Computed values

formula; symmetry; functional; result; experiment
ZnMoTeO6; P21212; r2SCAN+rVV10; "density 5.52 g/cm3; ΔE vs. competing phases 13 meV/atom; atomization energy per atom 4.74 eV/atom"; density 5.3 g/cm³ (orthorhombic, directly measured, not from cell)
In2IrLi; Fm-3m; DFT (PBE); "density 10.19 g/cm3; ΔE vs. competing phases -79 meV/atom; atomization energy per atom 3.70 eV/atom; N(EF) 0.38 per eV per atom"; -
CuAgLu2Se4; P2/m; DFT (r2SCAN); "density 7.62 g/cm3; ΔE vs. competing phases 24 meV/atom; atomization energy per atom 4.53 eV/atom"; -
SnMn4Sb3; P-6m2; DFT (r2SCAN); "density 6.82 g/cm3; ΔE vs. competing phases 8 meV/atom; atomization energy per atom 3.16 eV/atom; N(EF) 0.39 per eV per atom"; -
NiCuF5; C2; r2SCAN+U; density 4.74 g/cm3; -
LaHBr2; P63/mmc; rev-vdW-DF2; "density 4.93 g/cm3; ΔE vs. competing phases -42 meV/atom"; -
V2NiO6; P-1; r2SCAN+U; "density 4.36 g/cm3; ΔE vs. competing phases -1 meV/atom"; -
RuTe2; Pa-3; DFT (PBE); "density 8.76 g/cm3; ΔE vs. competing phases 7 meV/atom; atomization energy per atom 4.17 eV/atom"; density 9.066 g/cm³ (pyrite)
Cr5Ca2O10; C2/m; r2SCAN+U; "density 4.11 g/cm3; N(EF) 0.12 per eV per atom"; -
C15 Fe2Hf; -; DFT (r2SCAN); "density 11.09 g/cm3; atomization energy per atom 5.49 eV/atom; N(EF) 0.469 per eV per atom"; -
CoAcBr; P-3m1; r2SCAN+rVV10; "density 7.03 g/cm3; ΔE vs. competing phases 83 meV/atom; atomization energy per atom 4.44 eV/atom; N(EF) 0.38 per eV per atom"; -
SrGeO3; Pm-3m; r2SCAN+rVV10; "density 6.34 g/cm3; ΔE vs. competing phases 42 meV/atom; atomization energy per atom 5.44 eV/atom"; SrGeO3 (triclinic, P-1): density 4.47 g/cm³ (direct density measurement)
Sr2GeS4; P21; DFT (PBE); "density 3.40 g/cm3; ΔE vs. competing phases 14 meV/atom; atomization energy per atom 4.16 eV/atom"; Sr2GeS4 (monoclinic, P21/m): density 3.56 g/cm³ (calculated from X-ray cell)
chalcopyrite InLiTe2; -; r2SCAN+rVV10; "density 4.79 g/cm3; ΔE vs. competing phases -31 meV/atom; atomization energy per atom 3.07 eV/atom"; density 4.87 g/cm³ (tetragonal)
ordered Mg0.5Hg0.25Zn0.25Po; I-4; r2SCAN+rVV10; "density 6.75 g/cm3; ΔE vs. competing phases 26 meV/atom; atomization energy per atom 2.40 eV/atom"; -
FeMnNiCl6; Pnn2; DFT (r2SCAN); "density 3.45 g/cm3; ΔE vs. competing phases 31 meV/atom; atomization energy per atom 3.49 eV/atom"; -